crystal, case, functional, remark, shortest distance from the molecule's Hf to the surface's Cu [Å], shortest distance from the molecule's C to the surface's Cu [Å], shortest distance from the molecule's N to the surface's Cu [Å], elongation of the molecule's most stretched Hf-C bond on adsorption [%], net Bader charge of the adsorbed molecule [e]
bare Cu(100), "(cyclopentadienyl)tris(dimethylamido)hafnium adsorbed, 1.01 nm² cell", r2SCAN+rVV10, crowded by its periodic images; the adsorbed molecule has a nearly broken bond, 2.77, 2.15, 2.24, 119, -0.01